Computed values

compound; space group; system; functional; remark; result
tetragonal ordered Mn₃Si₀.₅Sn₀.₅C; P4/mmm; using the Mn₆GaSnC₂ cell parameters; PBEsol; -; "avg. NN distance rNN 2.053 angstrom; mean Si-site bond distance (CN = 12) 2.647 angstrom"
trigonal InGaAlSb₃; P3m1; +2% strain along the [1-100] axis, no transverse cell relaxation; PBEsol; -; "avg. NN distance rNN 2.693 angstrom; shortest Ga–neighbor distance in the first coordination shell 2.669 angstrom; maximum distance from Ga to its first-shell neighbors 2.722 angstrom"
VWTe₄; -; two-dimensional crystal; PBEsol; -; "avg. NN distance rNN 2.671 angstrom; thickness d from the bottommost to the topmost atom 3.650 angstrom; lattice constant a 3.483 angstrom; b-axis lattice constant 6.056 angstrom; mean V-site bond distance (CN = 6) 2.670 angstrom"
cubic Ti₃NiSi₈; Pm-3m; using the Co₃NiSi₈ cell parameters; LDA; -; "avg. NN distance rNN 2.176 angstrom; mean Ti-site bond distance (CN = 8) 2.358 angstrom"
trigonal GaAl₂As₃; P3m1; using the GaAl₂P₃ cell parameters; PBEsol; -; "avg. NN distance rNN 2.364 angstrom; mean As-site bond distance (CN = 4) 2.365 angstrom"
MoSSe; -; two-dimensional crystal; PBEsol; -; "avg. NN distance rNN 2.449 angstrom; thickness d from the bottommost to the topmost atom 3.347 angstrom; lattice constant a 3.155 angstrom; mean Mo-site bond distance (CN = 6) 2.475 angstrom"
Sb2Se2Te; -; sheet, -0.8% biaxial strain in its plane; LDA; -; "avg. NN distance rNN 2.871 angstrom; thickness d from the bottommost to the topmost atom 6.957 angstrom; shortest Sb–neighbor distance in the first coordination shell 2.770 angstrom; maximum distance from Sb to its first-shell neighbors 2.957 angstrom"
SnSe; -; sheet; PBEsol; -; "avg. NN distance rNN 2.686 angstrom; thickness d from the bottommost to the topmost atom 2.696 angstrom; lattice constant a 4.224 angstrom; b-axis lattice constant 4.233 angstrom; mean Sn-site bond distance (CN = 3) 2.871 angstrom"
rhombohedral ordered Sn₀.₂Si₀.₈C; R3m; strained +2.25% in shear between [1-100] and [0001]; PBE; -; "avg. NN distance rNN 1.910 angstrom; shortest Sn–neighbor distance in the first coordination shell 2.058 angstrom; maximum distance from Sn to its first-shell neighbors 2.215 angstrom"
hexagonal RbAlSiO₄; P6₃; +3% strain along the [11-20] axis, no transverse cell relaxation; PBE; -; "avg. NN distance rNN 1.868 angstrom; shortest O–neighbor distance in the first coordination shell 1.638 angstrom; maximum distance from O to its first-shell neighbors 1.769 angstrom"
hexagonal LuAuGe; P6₃mc; +1.5% strain along the [11-20] axis, no transverse cell relaxation; PBE; -; "avg. NN distance rNN 2.763 angstrom; shortest Au–neighbor distance in the first coordination shell 2.668 angstrom; maximum distance from Au to its first-shell neighbors 2.958 angstrom"
Zr2GeSiO8; P-4m2; +3% biaxial strain in the (100) plane, other dimensions held; PBEsol; -; "avg. NN distance rNN 1.761 angstrom; shortest Ge–neighbor distance in the first coordination shell 1.773 angstrom; maximum distance from Ge to its first-shell neighbors 1.775 angstrom"
orthorhombic Ga₃Ni₃P₄Cl₄; Imm2; using the Fe₃Ni₃P₄Cl₄ cell parameters; PBE; -; "avg. NN distance rNN 2.227 angstrom; average Ga-site bond length (first coordination sphere) 2.382 angstrom"
rhombohedral Li₂BiNbO₆; R3; +1.5% strain along the [0001] axis, no transverse cell relaxation; PBEsol; -; "avg. NN distance rNN 1.977 angstrom; shortest O–neighbor distance in the first coordination shell 1.930 angstrom; maximum distance from O to its first-shell neighbors 2.369 angstrom"
orthorhombic Li₂Ga; Cmcm; +1.5% (010) biaxial strain, out-of-plane dimension fixed; r2SCAN; doubtful; "avg. NN distance rNN 2.650 angstrom; shortest Li–neighbor distance in the first coordination shell 2.663 angstrom; maximum distance from Li to its first-shell neighbors 3.272 angstrom"
TaMo2CN2; Cm; +1.6% biaxial strain in the (100) plane, other dimensions held; PBEsol; -; "avg. NN distance rNN 2.196 angstrom; shortest C–neighbor distance in the first coordination shell 2.193 angstrom; maximum distance from C to its first-shell neighbors 2.254 angstrom"
ZnAl₂Se₄; -; two-dimensional crystal, using the ZnAl₂S₄ cell parameters; PBEsol; -; "avg. NN distance rNN 2.384 angstrom; thickness d from the bottommost to the topmost atom 9.947 angstrom; average Se-site bond length (first coordination sphere) 2.411 angstrom"
tetragonal In₂GaBAs₄; I-4; +2% (100) biaxial strain, out-of-plane dimension fixed; PBEsol; -; "avg. NN distance rNN 2.310 angstrom; shortest As–neighbor distance in the first coordination shell 2.131 angstrom; maximum distance from As to its first-shell neighbors 2.133 angstrom"
BiSb5Se9; -; sheet, +1.6% uniaxial strain in its plane, at right angles to a shortest lattice vector; PBEsol; -; "avg. NN distance rNN 2.816 angstrom; thickness d from the bottommost to the topmost atom 6.825 angstrom; shortest Se–neighbor distance in the first coordination shell 2.752 angstrom; maximum distance from Se to its first-shell neighbors 3.007 angstrom; transverse in-plane strain ε_trans -0.452 %"
HfPtS4; -; sheet, +1% biaxial strain in its plane; PBEsol; -; "avg. NN distance rNN 2.433 angstrom; thickness d from the bottommost to the topmost atom 2.920 angstrom; shortest Hf–neighbor distance in the first coordination shell 2.540 angstrom; maximum distance from Hf to its first-shell neighbors 2.546 angstrom"
orthorhombic Ti₃SiO₈; Cmmm; strained +3.6% in shear between [010] and [100]; PBEsol; -; "avg. NN distance rNN 1.858 angstrom; shortest O–neighbor distance in the first coordination shell 1.788 angstrom; maximum distance from O to its first-shell neighbors 1.979 angstrom"
tetragonal Ta₂Si; I4/mcm; +2% (100) biaxial strain, out-of-plane dimension fixed; LDA; -; "avg. NN distance rNN 2.606 angstrom; shortest Si–neighbor distance in the first coordination shell 2.554 angstrom; maximum distance from Si to its first-shell neighbors 2.635 angstrom"
orthorhombic TaReS₂Te₂; Imm2; +3% (010) biaxial strain, out-of-plane dimension fixed; r2SCAN; -; "avg. NN distance rNN 2.529 angstrom; shortest Ta–neighbor distance in the first coordination shell 2.365 angstrom; maximum distance from Ta to its first-shell neighbors 2.405 angstrom"
cubic Y₂Hf₂O₇; Fd-3m; using the Y₂Ru₂O₇ cell parameters; LDA; -; "avg. NN distance rNN 2.044 angstrom; mean Hf-site bond distance (CN = 6) 2.000 angstrom"